| Compound | Symmetry | Theory | ΔEf [eV atom⁻¹] |
|---|---|---|---|
| Sr4HgSn2 | R-3m | DFT-r2SCAN | -0.74 |